| Crystal | Space group | System | Functional | Remark | Substitutional energy [eV] |
|---|---|---|---|---|---|
| TiNb2MoSi8 | C222 | In substituting for Si (next to 1 Mo, 3 Nb, 9 Si and 1 Ti), 1 in 16 | rev-vdW-DF2 | doubtful: it includes the strain energy of another functional's geometry | 1.57 |
| BTO | Pm-3m | point defect Sn_Ti, 1-in-8 replacement | PW91 | doubtful: it includes the strain energy of another functional's geometry | 5.42 |
| InGa3Se2S2 | P3m1 | Ge substituting for In, 1 in 4 | MACE-MPA-0+D3(BJ) (machine-learned potential) | - | 0.71 |
| YTaC2 | R-3m | point defect Zr_Ta, 1-in-7 replacement | PET-OMAD-S (machine-learned potential) | - | 0.20 |
| galaxite (manganese aluminate) | - | point defect Ag_Mn, 1-in-8 replacement | GGA-PBE | - | 3.38 |
| LiPt7 | Fm-3m | point defect Ni_Pt (next to 2 Li and 10 Pt), 1-in-28 replacement | DFT-LDA | doubtful: it includes the strain energy of another functional's geometry | 0.25 |
| W2SSe3 | P3m1 | Te substituting for Se (site 2 of 3), 1 in 12 | PBE+D3(BJ) | - | 0.86 |
| KCdSb | P4/nmm | point defect Te_Sb, 1-in-8 replacement | vdW-DF-cx | doubtful: it includes the strain energy of another functional's geometry | -0.53 |
| Sn6Ge3Si5 | P1 | point defect Bi_Sn (site 5 of 6), 1-in-12 replacement | GGA-PBEsol | doubtful: it includes the strain energy of another functional's geometry | 0.58 |
| Mg2GaAl3O8 | C2/m | point defect Na_Mg, 1-in-4 replacement | SevenNet-0 (machine-learned potential) | - | 4.32 |
| Mo3S4SeTe | Cm | Br substituting for S (site 1 of 4), 1 in 20 | r2SCAN+D3(BJ) | - | 1.68 |
| HfTi4N5 | R-3m | point defect O_N (site 2 of 3), 1-in-20 replacement | r²SCAN | - | -1.61 |
| MgHf2N3I | P4/mmm | point defect Cu_Mg, 1-in-4 replacement | PET-MAD-S 1.6 (machine-learned potential) | - | 2.82 |
| MnAl12 | Im-3 | point defect Ni_Al, 1-in-24 replacement | r²SCAN | - | -0.26 |
| TiMoS2Te2 | P3m1 | point defect Sc_Ti, 1-in-4 replacement | r²SCAN | doubtful: it includes the strain energy of another functional's geometry | -0.44 |
| Ga3AlN4 | P3m1 | point defect C_N (site 3 of 4), 1-in-16 replacement | GGA-PBE | - | 3.25 |
| CoNiSi4 | P4/mmm | Ga substituting for Co, 1 in 4 | MACE-MPA-0 (machine-learned potential) | - | 3.54 |
| HfZrN2 | P4/mmm | point defect Ti_Hf, 1-in-8 replacement | PET-OMAD-S (machine-learned potential) | - | 0.26 |
| GaAl2N3 | P3m1 | point defect Sn_Al (site 2 of 2), 1-in-8 replacement | PBE+D3(BJ) | doubtful: it includes the strain energy of another functional's geometry | 5.46 |
| YSc2InN4 | I-4m2 | point defect Zr_Y, 1-in-4 replacement | GGA-PBE | doubtful: it includes the strain energy of another functional's geometry | -0.30 |
| MgZnO2 | Cm | point defect La_Mg (site 2 of 3), 1-in-6 replacement | PET-MAD-S 1.6 (machine-learned potential) | - | 0.64 |
| zirconium diselenide | P21/c | point defect As_Se (4-fold site), 1-in-16 replacement | MACE-MPA-0 (machine-learned potential) | - | 1.32 |
| CdZnS2 | P-4m2 | Bi substituting for Cd, under -1.5% of biaxial strain in the (001) plane, 1 in 8 | MACE-MPA-0 (machine-learned potential) | - | 1.91 |
| rhombohedral Ca3SiO5 | R3m | N substituting for O (site 6 of 9), 1 in 15 | GGA-PBEsol | - | 5.54 |